DFT results

formula	symmetry	method	anisotropic Eliashberg Tc [K]
BaAl2Ge2	I4/mmm	anisotropic Eliashberg theory in PBEsol	0.0